| crystal | space group | system | method | remark | result | experiment |
|---|---|---|---|---|---|---|
| CaAlB3O7 | Cmme | neutral O vacancy (site 2 of 3), 48-atom cell | HSE06 hybrid DFT | - | computed largest gap near EF 4.762 eV; computed HOMO-LUMO energy gap ΔEHL 4.762 eV | - |
| orthorhombic Ti2TaNbC4 | Pmmm, #47 | V_{Nb}[0], supercell of 32 atoms | DFT (PBEsol) | - | average DOS within approximately ±0.4 eV of the Fermi level 0.286 states/eV per atom | - |
| tetragonal BeZn3S4 | I-42m, #121 | - | PET-OMat-S (machine-learned potential) | - | compression modulus 75 GPa | - |
| monoclinic SnGe5SSe5 | Pm, #6 | - | r2SCAN meta-GGA | - | volume per atom 24.0 A^3/atom | - |
| orthorhombic CdSn7O8 | Amm2, #38 | - | DFT-LDA | doubtful: it includes the strain energy of another functional's geometry | formation energy per atom -1.49 eV atom⁻¹ | - |
| orthorhombic P | Amm2, #38 | V_{P}[0] (site 4 of 4), 24-atom host supercell, chemical potentials taken from the elemental phases | SevenNet-l3i5+D3(BJ) (machine-learned potential) | doubtful: it relaxed to a cell whose proportions differ from the given one's by over 8% | E_f 1.28 eV | - |
| Sc6Se2S3 | C2/m | Cl substituting for S (site 2 of 2), 1 in 9 | SevenNet-l3i5 (machine-learned potential) | - | energy of substitution 1.56 eV | - |
| monoclinic CdAs4 | P21/c, #14 | Pb_{As} (4-fold site), site fraction 1/24 | HSE06 hybrid DFT | doubtful: it includes the strain energy of another functional's geometry | energy of substitution 0.84 eV | - |
| orthorhombic Ca2Pt3AlSi4 | C222, #21 | Pd_{Pt} (4-fold site), site fraction 1/9 | DFT (PBEsol) | - | average DOS within approximately ±0.4 eV of the Fermi level 0.353 states/eV per atom | - |
| rhombohedral Be17Zr2 | R-3m, #166 | Y_{Zr}, site fraction 1/4 | r2SCAN meta-GGA | - | average DOS within approximately ±0.4 eV of the Fermi level 0.156 states/eV per atom | - |
| Ta2WMoC4 | P3m1 | (11-20) surface, 5.9 Å film | HSE06 hybrid DFT | - | work function 4.22 eV | - |
| CaF2 | Fm-3m | Nb substituting for Ca, 5% Nb | HSE06 hybrid DFT | doubtful: the cells may differ in a second way, such as a distortion that only some of them made, so their differences needn't come from the stated change | computed largest gap near EF 6.106 eV; computed HOMO-LUMO energy gap ΔEHL 1.715 eV | undoped CaF2 (fluorite, Fm-3m): band gap 12.11 eV (298 K) |
| tetragonal ordered Ba0.5Sr0.25Ca0.25 | P4mm, #99 | Ba_{Sr}[0], 32-atom host supercell, chemical potentials taken from the elemental phases | DFT (PBEsol) | - | E_f 0.01 eV | - |
| tetragonal Cs2WOBrCl4 | I4mm, #107 | - | SCAN+rVV10 | doubtful: the average over energy may be far from the value at the Fermi level itself, and can even change the other way | average DOS within approximately ±0.4 eV of the Fermi level 0.298 states/eV per atom | - |
| orthorhombic TaWMo2Se8 | Imm2, #44 | In_{Mo}, site fraction 1/4 | SCAN+rVV10 | doubtful: it includes the strain energy of another functional's geometry | energy of substitution 4.29 eV | - |
| tetragonal Hf5C4N | I4/m, #87 | (0 0 1)-oriented surface, thickness t = 4.6 Å | r2SCAN meta-GGA | - | specific surface energy 1.98 J/m^2 | - |